PET-OMat-S (machine-learned potential) gives a titanium substitutional on antimony in monoclinic Na2 Sb1 Sc1 Te4 (P2/m, No. 10) (1 in every 4 substituted) a substitution energy of -1.16 eV.

PET-OMat-S (machine-learned potential) gives a lead substitutional on antimony (4-fold site) in orthorhombic Ba2 Cu4 Ge1 Sb3 (C222, No. 21) (1 in every 9 substituted) a substitution energy of 0.67 eV.

r2SCAN gives Al substituting for In in Y2Sc3InN6 (P4mm) (1 in 4) a substitution energy of -1.88 eV.

r2SCAN gives an arsenic substitutional on germanium in tetragonal Ge2 Ni1 Pt1 Ti2 (P-4m2, No. 115) (1 in every 8 substituted) a substitution energy of 0.17 eV.

AM05 gives In substituting for Pb (site 2 of 3) in Pb6CdTe7 (I4/mmm) (1 in 12) (remark: doubtful: it includes the strain energy of another functional's geometry) a substitution energy of 0.40 eV.

PBEsol predicts that a mercury substitutional on indium (site 2 of 2) in rhombohedral In2 Se6 Zn3 (R3, No. 146) (1 in every 6 substituted) has a substitution energy of 1.56 eV.

r2SCAN+rVV10 gives a nickel substitutional on aluminum in tetragonal Ag1 Al1 Se4 Zn2 (I-42m, No. 121) (1 in every 5 substituted) (remark: doubtful: it includes the strain energy of another functional's geometry) a substitution energy of 2.78 eV.

mBEEF gives a cadmium substitutional on tungsten in orthorhombic Pt2 W1 (Immm, No. 71) (1 in every 9 substituted) (remark: doubtful: it includes the strain energy of another functional's geometry) a substitution energy of 1.49 eV.

MACE-MPA-0 (machine-learned potential) predicts that a tellurium substitutional on arsenic (site 2 of 3) in tetragonal Al2 As6 Ga5 P1 (I-4m2, No. 119) (1 in every 12 substituted) has a substitution energy of 0.30 eV.

vdW-DF3-opt1 gives Au substituting for Rh in HfRh2Ga (P4/mmm) (1 in 16) (remark: doubtful: it includes the strain energy of another functional's geometry) a substitution energy of 1.88 eV.

r2SCAN+SOC gives Hf substituting for Ta (site 2 of 2) in Ta3Ti2VC6 (P-1) (1 in 6) (remark: doubtful: it includes the strain energy of another functional's geometry) a substitution energy of -0.49 eV.

HSE06 predicts that a cadmium substitutional on indium in cubic In1 Ta3 (Pm-3n, No. 223) (1 in every 8 substituted) has a substitution energy of 0.82 eV.

SevenNet-l3i5 (machine-learned potential) gives a bismuth substitutional on cobalt in full-Heusler FeCo2Ge (1 in every 16 substituted) a substitution energy of 3.87 eV.

PET-OMat-S (machine-learned potential) predicts that an aluminum substitutional on germanium (next to 3 Ir) in hexagonal Ge2 Ir1 Mg4 Rh1 (P-6m2, No. 187) (1 in every 8 substituted) has a substitution energy of -0.31 eV.

PBEsol gives an aluminum substitutional on boron (9-fold site) in monoclinic B4 Ba2 Pd5 (C2/m, No. 12) (1 in every 12 substituted) a substitution energy of 0.89 eV.

PBEsol predicts that a lithium substitutional on silver in rhombohedral Ag1 Al1 Cu5 Pt1 (R3m, No. 160) (1 in every 4 substituted) has a substitution energy of -0.77 eV.

HSE06 predicts that a copper substitutional on zinc (site 1 of 3) in orthorhombic Mg2 O7 Zn5 (Imm2, No. 44) (1 in every 10 substituted) (remark: doubtful: it includes the strain energy of another functional's geometry) has a substitution energy of 2.30 eV.

r2SCAN+rVV10 gives a platinum substitutional on palladium in tetragonal Ag1 Ca4 Pd1 (P4/mcc, No. 124) (1 in every 4 substituted) a substitution energy of -0.76 eV.

r2SCAN predicts that a phosphorus substitutional on arsenic (6-fold site) in hexagonal As2 La2 Pt1 (P6_3/mmc, No. 194) (1 in every 12 substituted) has a substitution energy of 0.07 eV.

LDA predicts that As substituting for Cu in chalcopyrite CuAlSe2 (I-42d) (1 in 10) (remark: doubtful: it includes the strain energy of another functional's geometry) has a substitution energy of 2.40 eV.

r2SCAN+SOC gives an yttrium substitutional on strontium (16-fold site) in rhombohedral Ga9 Sr5 (R-3m, No. 166) (1 in every 10 substituted) (remark: doubtful: it includes the strain energy of another functional's geometry) a substitution energy of -0.31 eV.

r2SCAN+SOC gives Pb substituting for Mg in MgYAu2 (P63/mmc) (1 in 8) a substitution energy of 0.68 eV.

HSE06 predicts that a carbon substitutional on oxygen (site 8 of 8) in monoclinic silica (C2/m, No. 12) (1 in every 24 substituted) has a substitution energy of 8.05 eV.

PET-OMat-S+D3(BJ) (machine-learned potential) gives a scandium substitutional on zirconium (site 1 of 3) in trigonal Hf1 S7 Se1 Zr3 (P3m1, No. 156) (1 in every 9 substituted) a substitution energy of 0.52 eV.

PBEsol gives Ag substituting for Al in TiCu2Al (Fm-3m) (1 in 8) a substitution energy of 0.89 eV.

PBEsol predicts that an aluminum substitutional on iron in tetragonal Au1 Fe1 Zn1 (P4/nmm, No. 129) (1 in every 8 substituted) has a substitution energy of -0.60 eV.

PBEsol gives a platinum substitutional on nickel (site 1 of 3) in parkerite-type Ni3Bi2Se2 (1 in every 12 substituted) a substitution energy of -0.05 eV.

r2SCAN predicts that Ge substituting for Sn in CaMgSn (P4/nmm) (1 in 8) has a substitution energy of 0.10 eV.

PET-MAD-S 1.6 (machine-learned potential) predicts that Te substituting for P (8-fold site) in Zr3Pd4P4 (Immm) (1 in 12) has a substitution energy of 1.27 eV.

PBEsol predicts that a cobalt substitutional on ruthenium in trigonal Ba3 Ni1 O9 Ru2 (P-3m1, No. 164) (1 in every 4 substituted) (remark: not the ground state; doubtful: the cells may be in different spin or electronic states, so their differences needn't come from the stated change) has a substitution energy of 0.45 eV.

r2SCAN+D3(BJ) gives Sb substituting for Te (next to 3 Cd and 1 Mg) in Mg3Cd3S4Te2 (P3m1) (1 in 8) a substitution energy of 1.51 eV.

PBEsol predicts that a tin substitutional on aluminum in trigonal Al1 Ru1 Zr1 (P31m, No. 157) (1 in every 9 substituted) has a substitution energy of 0.14 eV.